First-principles data

Formula	Symmetry	Method	G-modulus [GPa]	Young's modulus (Y) [GPa]
Hf6Zr2Si7S3	Cmcm	r2SCAN meta-GGA	91	223
cubic InLa<sub>3</sub>B	Pm-3m, No. 221	r2SCAN meta-GGA	25	65